Computed values

crystal; system; theory; remark; adsorption energy (negative if bound) [eV]
butanal adsorbed on amorphous SiO2 with 4.1 OH per nm²; molecular adsorption, coverage 0.69 nm⁻²; r2SCAN+rVV10; "this method missed its lab check; one small patch, and a learned potential made the glass; the surface is metastable, as it has a lower form; at best metastable, as a reacted form is lower in r2SCAN+rVV10"; -1.19